Calculated properties

Task: estimate the RPBE//rev-vdW-DF2 result for the loss of one Cl atom from adsorbed BCl₂ to the W(110) surface, leaving BCl* and Cl* (remark: not checked against measurements).
Answer: reaction energy with each species adsorbed separately -1.31 eV

Q: What does RPBE on r²SCAN geometries give for Ir_Mo in a-Mo₂C (avg. over sites) (remark: not checked against measurements; a learned potential made the glass; some hops differ from the host atom's; sites were chosen for an easy hop of the host's atom)?
A: The dopant–vacancy pair binding energy, adjacent Mo vacancy, positive if attractive is 0.20 eV and the vacancy-assisted diffusion activation energy measured from the Mo self-diffusion value (difference of migration barriers, less the binding to the vacancy) is -0.24 eV.

Task: estimate the r²SCAN+rVV10//rev-vdW-DF2 result for *CHCCH → *CHCC + *H on the Co/Si-terminated CoSi₂(110) facet (remark: the same calculation in rev-vdW-DF2 missed its lab check).
Answer: reaction barrier measured from the adsorbed reactant 0.75 eV

Task: estimate the LDA on rescaled PBEsol geometries result for the (7 5 -1) surface of Cu [Fm3̄m] (off-cut from (110), not reconstructed) (remark: not checked against measurements).
Answer: work function φ 4.7 eV